Simulation summary

r2SCAN gives the RhSm2Ge3 (11-21) surface (No. 194) a surface energy of 1.25 J/m^2.
r2SCAN predicts that IrGeAs (P21/c) has a total magnetic moment per atom of 0.00 μB per atom.
r²SCAN+rVV10, against HSE06's band edges predicts that the Ag_Cd defect in CdMg2SeS2 (No. 36) has an acceptor CTL w.r.t. VBM of 1.53 eV and a deepest defect transition level, from the nearer of the VBM and CBM of 1.53 eV.
r²SCAN+U+rVV10 gives CuPbF6 (No. 2) a total magnetic moment per atom of 0.00 μB per atom.
r2SCAN predicts that Zn2BaO3 (No. 71) has a crystal density of 6.53 g/cc and a formation energy ΔE_cp relative to the most competing phases of 25 meV per atom.
HSE06 gives PtBa4O6 (No. 167) a total magnetic moment per atom of 0.00 μB per atom.
PBEsol gives Ti3GeN2 (No. 194) a ΔE_f of -1.53 eV/atom.
r²SCAN+rVV10 gives RuZn7Hg24Se32 (No. 42) a total magnetic moment per atom of 0.00 μB per atom.